Within HSE06, extra N atom at an interstitial site near the SiO<sub>2</sub>/Si<sub>3</sub>N<sub>4</sub> interface (depth of 1.2 Å in amorphous SiO<sub>2</sub> from interface 1, 1 N neighbor(s) in charge state +3, 3 Si neighbor(s) in charge state -3) (remark: one site in one model; a metastable level; includes a wider rearrangement of the stack; the defect moves or rebonds away from this site; its depth differs with its charge; this method missed its lab check) is found to have an E(-1/-2) − E<sub>V</sub>, with E<sub>V</sub> of amorphous Si<sub>3</sub>N<sub>4</sub> of 3.68 eV, an E<sub>c</sub> − E(-1/-2), amorphous Si<sub>3</sub>N<sub>4</sub> of 0.76 eV, an E(-1/-2) − E<sub>V</sub>, with E<sub>V</sub> of amorphous SiO<sub>2</sub> of 6.10 eV and an E<sub>c</sub> − E(-1/-2), amorphous SiO<sub>2</sub> of 1.37 eV.